First-principles data

Crystal, Symmetry, Theory, Result
Sc3Al5, "Cmcm, No. 63", r2SCAN meta-GGA, cell volume per atom 19 Å³/atom
MgVPd14, P4/mmm, r2SCAN meta-GGA, g(EF) 1.09 per eV per atom
ReF7 (rhenium heptafluoride), "P-1, No. 2", r2SCAN+rVV10, average Bader volume per Re atom 7.8 Å³; average Bader volume per F atom 13.3 Å³
Cs2NpI4Cl2, "C2/m, No. 12", r2SCAN+U, 5p orbital population per Cs atom (occupied states) 6.0; band center ε_5p − E_VBM of occupied Cs states -7.24 eV; 6d orbital population per Np atom (occupied states) 2.3; 5f orbital population per Np atom (occupied states) 3.9; band center ε_5f − E_VBM of occupied Np states -1.30 eV; 5p orbital population per I atom (occupied states) 5.4
Mn3TeS8, R-3m, r2SCAN+rVV10, average Bader volume per Mn atom 9.2 Å³; average Bader volume per Te atom 17.1 Å³; average Bader volume per S atom 24.3 Å³
Y8Te4Se3S, "R-3m, No. 166", r2SCAN+rVV10, shortest Y–S distance 2.71 angstrom; shortest Y–Se distance 2.83 angstrom; shortest Y–Te distance 3.09 angstrom
RbCeZnSe3, "Cmcm, No. 63", r2SCAN+rVV10 shifted to the HSE06 gap, a-axis refractive index at 589 nm 2.21; nb(589 nm) 2.09; refractive index n in the crystallographic c direction at λ = 589 nm 2.20
Cs2Ag2TiTe4, "C222, No. 21", r2SCAN+rVV10, cell volume per atom 35 Å³/atom